Simulation summary

DFT-r2SCAN run on cubic Al1 Cr2 W1 (Fm-3m) finished: sizes of spin moments (with spin-orbit coupling, W) = 0.70 μB, sizes of spin moments (with spin-orbit coupling, Cr) = 1.87 μB, net spin moment (with spin-orbit coupling) = 3.01 μB per formula unit
DFT-r2SCAN run on Hf2NiAl3 (R-3m) finished: sizes of spin moments (with spin-orbit coupling, Hf) = 0.26 μB, sizes of spin moments (with spin-orbit coupling, Ni) = 0.38 μB
DFT-r2SCAN run on tetragonal F6 Na2 Sb1 (P42/mnm) finished: sizes of spin moments (with spin-orbit coupling, Sb) = 0.17 μB
DFT-r2SCAN run on tetragonal BaZnCm2S5 (I4/mcm) finished: sizes of spin moments (with spin-orbit coupling, Cm) = 6.51 μB
DFT-r2SCAN run on hexagonal Co1 Sb3 Ti5 (P63/mcm) finished: sizes of spin moments (with spin-orbit coupling, Co) = 1.45 μB
r2SCAN+rVV10 run on monoclinic Cs1 Ni1 Np1 Se3 (P21/m) finished: sizes of spin moments (with spin-orbit coupling, Ni) = 1.10 μB, sizes of spin moments (with spin-orbit coupling, Np) = 3.22 μB, sizes of spin moments (with spin-orbit coupling, Se) = 0.11 μB
DFT-r2SCAN run on monoclinic Cu1 Sn1 Y2 (P21/m) finished: sizes of spin moments (with spin-orbit coupling, Y) = 0.16 μB, net spin moment (with spin-orbit coupling) = 0.85 μB per formula unit
r2SCAN+rVV10 run on monoclinic Cr1 Pa1 Se4 Tl2 (P2/m) finished: sizes of spin moments (with spin-orbit coupling, Cr) = 3.63 μB, sizes of spin moments (with spin-orbit coupling, Pa) = 0.73 μB, net spin moment (with spin-orbit coupling) = 4.93 μB per formula unit
DFT-r2SCAN run on cubic Al2 Fe1 Ir1 (Fm-3m) finished: sizes of spin moments (with spin-orbit coupling, Fe) = 1.19 μB
r2SCAN+rVV10 run on monoclinic Mn2 Na2 Te6 Ti1 (C2/m) finished: sizes of spin moments (with spin-orbit coupling, Mn) = 4.09 μB, sizes of spin moments (with spin-orbit coupling, Ti) = 0.33 μB, net spin moment (with spin-orbit coupling) = 8.16 μB per formula unit
DFT-r2SCAN run on orthorhombic Cu1 K1 Np1 S3 (Cmcm) finished: sizes of spin moments (with spin-orbit coupling, Np) = 2.83 μB, net spin moment (with spin-orbit coupling) = 2.88 μB per formula unit
r2SCAN+rVV10 run on RbEuSb (P4/nmm) finished: sizes of spin moments (with spin-orbit coupling, Eu) = 6.88 μB, net spin moment (with spin-orbit coupling) = 6.98 μB per formula unit
DFT-r2SCAN run on tetragonal Cr1 Ni14 Pt1 (P4/mmm) finished: sizes of spin moments (with spin-orbit coupling, Cr) = 2.87 μB, sizes of spin moments (with spin-orbit coupling, Pt) = 0.38 μB, net spin moment (with spin-orbit coupling) = 13.61 μB per formula unit
r2SCAN+U+rVV10 run on triclinic Br6 Ga1 Ti1 Tl2 (P-1) finished: sizes of spin moments (with spin-orbit coupling, Ti) = 0.88 μB
r2SCAN+U run on cubic Ca1 Mn3 O12 Sn4 (Im-3) finished: sizes of spin moments (with spin-orbit coupling, Mn) = 4.19 μB
r2SCAN+U run on triclinic Cl6 Hg1 Tl2 U1 (P1) finished: sizes of spin moments (with spin-orbit coupling, U) = 1.76 μB, net spin moment (with spin-orbit coupling) = 1.90 μB per formula unit
DFT-r2SCAN run on Mg14NbSb (Amm2) finished: sizes of spin moments (with spin-orbit coupling, Nb) = 1.57 μB
r2SCAN+U run on CePuO4 (R-3m) finished: sizes of spin moments (with spin-orbit coupling, Pu) = 3.48 μB, net spin moment (with spin-orbit coupling) = 3.85 μB per formula unit
DFT-r2SCAN run on Cu2NiSnSe4 (C2) finished: sizes of spin moments (with spin-orbit coupling, Ni) = 1.18 μB
DFT-r2SCAN run on trigonal Eu1 Ge1 O6 Te1 (P312) finished: sizes of spin moments (with spin-orbit coupling, Eu) = 6.58 μB
r2SCAN+U run on Ba2CdPuO6 (P21/c) finished: sizes of spin moments (with spin-orbit coupling, Pu) = 1.94 μB
r2SCAN+rVV10 run on tetragonal Ca1 Pu2 Te4 (I-42d) finished: sizes of spin moments (with spin-orbit coupling, Pu) = 4.82 μB, net spin moment (with spin-orbit coupling) = 9.72 μB per formula unit
DFT-r2SCAN run on orthorhombic Sn1 Ti2 (Cmcm) finished: sizes of spin moments (with spin-orbit coupling, Ti) = 0.74 μB
DFT-r2SCAN run on Ti5RhSb2 (I4/mcm) finished: sizes of spin moments (with spin-orbit coupling, Ti) = 0.48 μB